| Crystal | Space group | Method | Shear modulus [GPa] | Young's modulus [GPa] |
|---|---|---|---|---|
| CaGaN | P4/nmm | PBEsol | 58 | 141 |